First-principles data

According to r2SCAN+rVV10, a lone Sb ad-atom on Cu(111) has a nearest Cu neighbor distance at the minimum-energy binding site of 2.51 angstrom, a height h at the preferred adsorption site, above the top atom of the clean surface of 2.00 angstrom, a QTAIM (Bader) charge at the minimum-energy site of 0.07 e, an abs(μ<sub>spin</sub>) on the adatom (Hirshfeld, lowest site) of 0.00 μB and an E(hcp) − E(fcc) of 0.025 eV.